Simulation summary

substitutional silicon (Si_Ga) near the interface in an amorphous Al2O3-on-InGaZnO4 stack, both layers amorphous (0.3 Å into the amorphous InGaZnO4 from interface 2, at a site bonded to 5 O, Fermi level at the VBM of amorphous InGaZnO4, against Si and α-Ga) was studied in HSE06 (remark: one site in one model; not converged with the cell's size; an unsure charge correction; a hybrid's energy for a metal is a doubtful reference; not checked against measurements), where its E_f (q = +3) equals -7.13 eV. Within r2SCAN+rVV10, the etch step *Al + *OH + HCl(g) → *Al-Cl + H2O(g) (HCl turning OH into H2O) on hydroxylated α-Al2O3(1-102), with 4.1 terminal OH and 4.1 bridging OH per nm² (1.22 nm² cell) is found to have a change in supercell dipole along the outward surface normal, from the pre-reaction surface to the post-reaction surface free of gaseous products of -0.36 e Å. An O atom (bonded to 2 Ga and 1 Zn at 1.86 to 2.01 Å) in amorphous Ga-Zn-O with Ga:Zn = 1:1 (no defects, quench #6) was studied in r2SCAN with semicore states (remark: such values missed their lab check; a learned potential made the glass), where its C_Q(¹⁷O) equals 4.81 MHz. Within r2SCAN on HSE06 geometries, the B_Si–N_O pair in sinoite (disilicon dinitride oxide) (charge 0, spin 1, about C1 symmetry, nucleus: N with 1 B at 1.55 Å and 2 Si at 1.72 to 1.73 Å, 2.53 Å from the atom with the most spin) (remark: in a test radical the isotropic part was over 25% off the all-electron value) is found to have an isotropic ¹⁴N hfcc of 2.77 MHz and a dipolar hyperfine coupling T of ¹⁴N (A∥ = A_iso + 2T) of 2.17 MHz. Within harmonic transition-state theory on r2SCAN+rVV10//rev-vdW-DF2, cyclo[CCHCH2CHCCHCH2CH]* + O* → cyclo[CCCH2CHCCHCH2CH]* + OH* on Pt(111) (remark: the same calculation in rev-vdW-DF2 missed its lab check on barriers) is found to have a log10 of the forward rate constant in site⁻¹ s⁻¹ at 200 °C and unit coverages of -2.5, a log10 of the forward rate constant in site⁻¹ s⁻¹ at 300 °C and unit coverages of 0.3, a log10 of the forward rate constant in site⁻¹ s⁻¹ at 400 °C and unit coverages of 2.3 and a log10 of the site-normalized backward rate constant in s⁻¹ at unit coverages, 300 °C of 1.5. A Pd_i center in α-arsenic telluride (μi = μi(pure element) for every species) was studied in rev-vdW-DF2 with HSE06 band edges (remark: a lower state may be missing; not checked against measurements), where its midgap formation energy equals 0.05 eV and its thermodynamically stable charge state at EF = E_VBM + Eg/2 equals 0.00 e. gaseous Cu(NMe2) (name: (dimethylamido)copper) was studied in binary-encounter-Bethe (BEB) theory on G0W0 levels//ωB97X-D3(BJ) (remark: not checked against measurements), where its 8 eV total electron ionisation (EI) cross-section equals 0.168 Å², its 10 eV total electron ionisation (EI) cross-section equals 0.623 Å², its 12 eV total electron ionisation (EI) cross-section equals 1.28 Å², its 15 eV total electron ionisation (EI) cross-section equals 2.66 Å², its 20 eV total electron ionisation (EI) cross-section equals 5.36 Å² and its 30 eV total electron ionisation (EI) cross-section equals 9.14 Å². Within PBEsol on r2SCAN geometries, V substituting for Pd in amorphous Pd80Si20 (mean value over the sites sampled) (remark: not checked against measurements; a learned potential made the glass) is found to have a substitution energy relative to bulk V and bulk Pd of 0.46 eV.